First-principles data

r2SCAN gives H_i in an a-ZrO2 stack between TiN(001) electrodes with 5.2 O/nm² in excess (at a depth of 2.7 Å into the electrode from interface 1, 8.6×10¹³ cm⁻²) (remark: one site in one model; not checked against measurements) an E_f(EF,electrode) relative to molecular H2 of 2.38 eV. HSE06 predicts that Hf replacing Al in the Mo(110) / a-Al2O3 / Mo(110) stack with 6.2 O atoms per nm² in excess (2.3 Å from the electrode surface plane at interface 1, coordinated by 5 O, 8.9×10¹³ cm⁻²) (remark: one site in one model; a hybrid's energy for a metal is a doubtful reference; not checked against measurements) has a formation energy at the electrode's Fermi level (against hcp Hf and fcc Al) of -0.72 eV. r2SCAN gives oxygen vacancy in TiN(001)/m-HfO2(010)/TiN(001) stack with 7.5 extra O atoms per nm² (in monoclinic HfO2, 9.6 Å from the outermost electrode layer at interface 1, site with 4 Hf nearest neighbours, areal density 9.4×10¹³ cm⁻²) (remark: one site in one model; not checked against measurements) an E_f(EF,electrode) relative to molecular O2 of 6.53 eV, an E_scav of this O onto an interior N site of the electrode, that N pushed towards or into the interface (negative = favourable) of 5.83 eV, an O scavenging energy with this site's O substituting at an already empty N site in the electrode (negative = energy gain) of 1.34 eV and an O transfer energy from this site to the nearer interface (negative = favourable) of 4.22 eV. LAK predicts that substitutional N on the O site in the Mo(110)/m-HfO2(010)/Mo(110) metal–insulator–metal stack (in monoclinic HfO2, 7.1 Å from the outermost electrode layer at interface 1, site with 3 Hf nearest neighbours, areal density 9.4×10¹³ cm⁻²) (remark: one site in one model; not checked against measurements) has an E_f(EF,electrode) relative to molecular N2 and molecular O2 of 3.62 eV. LAK predicts that F_i in an Ru(0001)/a-Al2O3/Ru(0001) stack (interface 1, 8.2 Å from the electrode's outermost plane, within the amorphous Al2O3, 10.5×10¹³ per cm²) (remark: one site in one model; includes a wider rearrangement of the stack; a lone defect's would differ; far spins add noise; only one void was searched; not checked against measurements) has an E_f(EF,electrode) relative to molecular F2 of -4.30 eV. r2SCAN predicts that La in place of Si in the a-SiO2 stack between TaN(001) electrodes, with an added 4.0 O/nm² (in amorphous SiO2, 9.6 Å from the outermost electrode layer at interface 1, site with 4 O nearest neighbours, areal density 8.0×10¹³ cm⁻²) (remark: one site in one model; the defect moves or rebonds away from this site; a lone defect's would differ; not checked against measurements) has a formation energy at the electrode's Fermi level (against double hcp La and Si) of -0.89 eV.